Simulation summary

At the PBEsol level, MnAu5Al (P4/mmm, tetragonal) shows a c of 6.971 Å, a ρ_calc of 14.76 g/cm³ and an average distance from Al to its 8 nearest neighbors of 2.578 Å.
According to PBEsol, Ta substituting for Pu in SrPuO4 (R-3m) (14.3% Ta) has a c of 18.07 Å, an average distance from the dopant site to its 2 nearest neighbors of 1.939 Å and a change in average atomic volume of 0.792 %.
According to r2SCAN, As substituting for Se (site 2 of 3) in MgSn4Se5 (C2/m) (1 in 15) (remark: doubtful: the cells may differ in a second way, such as a distortion that only some of them made, so their differences needn't come from the stated change) has a c of 17.44 Å, an average distance from the dopant site to its 6 nearest neighbors of 2.886 Å and a change in average atomic volume of -0.880 %.
At the PBEsol level, the Ca_K defect in KNbO3 (P4mm, tetragonal) (1 in 8) (remark: doubtful) shows a c of 3.984 Å and a change in average atomic volume of -1.301 %.